Compound	Symmetry	Case	Method	Remark	Result
ZrCu5P	P4/mmm	-	hybrid DFT (HSE06)	-	bulk modulus 113 GPa
Pb3CaTe4	Cmmm	-	DFT-LDA	doubtful: it includes the strain energy of another functional's geometry	formation energy -0.7 eV/atom
V2W	Fmmm	-	DFT (r2SCAN)	-	lattice constant a 4.300 Å; lattice constant b 4.325 Å; lattice constant c 9.085 Å; density 11.23 g/cm³; mean distance to the nearest neighbour 2.625 Å; mean distance from V to its 8 nearest neighbours 2.632 Å
Sn2SiC	P3m1	under uniaxial strain of +2% in the [0001] direction	DFT (PBEsol)	-	lowest optical phonon at the zone centre (negative if imaginary) 56.08 cm⁻¹